- amorphous InGaZnO_x (In/Ga/Zn molar ratio 1/3/6), Ga atom (neighbours O at 1.80, 1.82 and 1.84 Å; nearest metal Zn at 2.66 Å; 2.26 Å from the defect) at an O vacancy holding one H (charge 0; as H on metal; the missing O was bonded to 2 Ga and 1 Zn; nearest metals Ga at 1.7 Å, Zn at 2.0 Å, Ga at 2.3 Å, Zn at 3.2 Å and Ga at 3.3 Å): LAK on r2SCAN geometries (remark: a learned potential made the glass; this form is never the stable one in HSE06) site-projected s spin magnetisation (PAW sphere) 0.035 electrons, p-orbital spin population in the atom's PAW sphere 0.072 electrons, d-orbital spin population in the atom's PAW sphere 0.020 electrons